DFT results

| crystal | system | method | remark | energy of this stacking minus that of AbBcBbA BaAcAaB stacking [meV per unit cell] | interlayer distance between facing atomic planes [Å] |
|---|---|---|---|---|---|
| bilayer of WSiGeN4 (N-Si-N-W-N-Ge-N from the bottom) on WSiGeN4 (N-Ge-N-W-N-Si-N from the bottom) with its upper layer shifted 5/6 of the cell's long diagonal from AbBcBbA AcCbCcA stacking | sites lettered from the bottom, anions in capitals, AbBcBbA BaAcAaB is at 1/3 | r2SCAN+rVV10 | not checked against measurements | 71.52 | 3.290 |